Calculations on the Be–Al complex (Be_Ga–Al_Ga) in wurtzite GaN (charge 0, spin 1/2, about Cs symmetry, nucleus: Ga with 4 N at 1.94 to 1.95 Å, 4.39 Å from the atom with the most spin, mean of 2 alike) with PBEsol on HSE06 geometries (remark: the isotropic part lacks core polarization) yield an isotropic ⁶⁹Ga hyperfine coupling a of -9.03 MHz and an axial ⁶⁹Ga hyperfine coupling b (A∥ = a + 2b) of 0.88 MHz.